formula & symmetry & system & functional & calculated smallest direct gap [eV] \\
\hline
RuGa2 & Fddd & +1% (001) biaxial strain, out-of-plane dimension fixed & B3PW91 & 1.819 \\
CSe2 & P42/mnm & at 3 GPa & B3LYP & 2.902 \\
K2PdO2 & Immm & - & DD-r²SCANH & 4.283 \\
ordered Hg0.2Mg0.8Se0.4Te0.6 & R3m & -1.6% [11-20] uniaxial strain & evGW0@r²SCAN & 1.784 \\